{"formula": "Mg2PbMnO6", "sg": "R3", "xc": "DD-RSH-CAM", "computed band gap E_g [eV]": 2.94}
{"formula": "(001) Pt2Cu surface", "sg": "Cmcm, no. 63", "case": "7.7 Å film", "xc": "HSE06", "computed band gap E_g [eV]": 0.00}
{"formula": "Fe3PtNi4", "sg": "Cmmm, no. 65", "xc": "LDA", "computed band gap E_g [eV]": 0.00}
{"formula": "Zr3Se2", "sg": "I4/mmm", "case": "(100) surface, 5.5 Å film", "xc": "r2SCAN+SOC", "computed band gap E_g [eV]": 0.00}
{"formula": "RhAl2", "sg": "Fm-3m, no. 225", "xc": "rSCAN", "computed band gap E_g [eV]": 0.00}
{"formula": "(11-20) Zr4CN3 surface", "sg": "P-3m1, no. 164", "case": "6.4 Å film", "xc": "HISS", "computed band gap E_g [eV]": 0.00}
{"formula": "(010) Rh3Zn2Al surface", "sg": "Cmmm, no. 65", "case": "6.3 Å film", "xc": "PBEsol", "computed band gap E_g [eV]": 0.00}
{"formula": "Be4Zn3CdS2Te6", "sg": "Fmm2, no. 42", "xc": "HSE06", "computed band gap E_g [eV]": 2.26}